r²SCAN run on ZnMgSe2 in Pmn21, no. 31, (1 0 0) facet finished: specific surface energy = 0.47 J m⁻²
r²SCAN run on In8CoY2 in P4/mmm, no. 123, (1 1 2) facet finished: specific surface energy = 0.89 J m⁻²
r²SCAN run on YAB (YAl3B4O12) in R32, no. 155, (01-12) facet finished: specific surface energy = 1.75 J m⁻²
r²SCAN run on Mg3TeSe2 in Cmc21, (010) surface finished: specific surface energy = 0.44 J m⁻²